Computed values

rev-vdW-DF2 run on a-SiO2 with 4.1 surface OH sites per nm², band of the Si-O stretch of O bonded to Hf and Si (mixed with the antisymmetric Hf-O stretch of O bonded to Hf and Si; the lower in wavenumber of 2 such; one mode per cell) at the reacting site after the step (O)2HfCl2* + H2O → (O)2HfCl(OH)* + HCl (earlier: HfCl4 binds at O-H and loses Cl as HCl, then the grafted group loses Cl as HCl to another O-H), lateral cell size 1.5 nm² (remark: one small patch, and a learned potential made the glass; the product may have lower forms) finished: mean length of the stretching bonds = 1.610 Å